DFT results

| compound | symmetry | theory | lattice thermal conductivity along the most conductive direction at 300 K (BTE, r2SCAN) [W/(m K)] |
|---|---|---|---|
| Bi₂Mg₂Sr | P3̄m1 | r²SCAN | 5.31 |